Simulation summary

HfZrCN in Pmn2<sub>1</sub>, neutral Zr-on-Hf antisite defect, cell size N<sub>atoms</sub> = 32 / DFT-PBE / mean outward shift of the defect site's first shell of neighbours: 0.013 Å / largest shift of a host atom: 0.016 Å
Ba<sub>2</sub>CuScO<sub>4</sub> in P4/mmm, neutral Cu vacancy, cell size N<sub>atoms</sub> = 32 / DFT-PBEsol / mean outward shift of the defect site's first shell of neighbours: 0.160 Å / largest shift of a host atom: 0.160 Å